First-principles data

Q: What does r2SCAN with hybrid band edges give for a-Ti0.9Hf0.1O2 on top of single-layer MoS2 (remark: a learned potential made the glass; this method failed its lab check)?
A: The barrier height for electrons going from MoS2 to Ti0.9Hf0.1O2 is 0.544 eV and the barrier height for holes going from MoS2 to Ti0.9Hf0.1O2 is 2.038 eV.

Task: estimate the r2SCAN with HSE06 band edges result for the InGaP2 (001)/AuZn interface (remark: this method failed its lab check).
Answer: electron Schottky barrier 1.13 eV and hole Schottky barrier 0.60 eV

Q: What does r2SCAN+rVV10 give for the polar orthorhombic hafnia-structured HfO2 (210)/Y (0001) interface?
A: The interfacial distance is 1.64 Å.

Task: estimate the r2SCAN+rVV10 result for single-layer SnSe2 supported on Tl (10-10).
Answer: unrelaxed interfacial cleavage energy 0.679 J m⁻², interlayer distance 2.519 Å, contact work function 3.693 eV and vacuum-level shift ΔE_vac upon sheet adsorption 1.399 eV

Q: What does r2SCAN+rVV10 give for trigonal La2O2S (01-11) on a monoclinic ZnAs2 (100) substrate?
A: The work of separation is 0.57 J m⁻², the minimum interfacial distance is 2.03 Å and the potential step due to the interface dipole is -1.09 eV.

Q: What does r2SCAN+rVV10 give for Ru(0001) on Si2N2O(110) (sinoite structure) (remark: this method failed its lab check)?
A: The work of separation is 2.19 J m⁻², the adhesion work (no more than twice the surface energy of the metal) is 2.19 J m⁻² and the wetting angle is 109 °.

Task: estimate the r2SCAN+rVV10 with HSE06 band edges result for F-43m AlP(100) on P-31m PbSb2O6(10-12).
Answer: barrier height for holes going from AlP to PbSb2O6 0.93 eV and barrier height for electrons going from PbSb2O6 to AlP -0.02 eV

Task: estimate the r2SCAN+rVV10 with HSE06 band edges result for pyrochlore-type La2Zr2O7 (110) on a chalcopyrite-type ZnSnSb2 (110) substrate.
Answer: barrier height for holes going from La2Zr2O7 to ZnSnSb2 -3.57 eV and barrier height for electrons going from ZnSnSb2 to La2Zr2O7 1.62 eV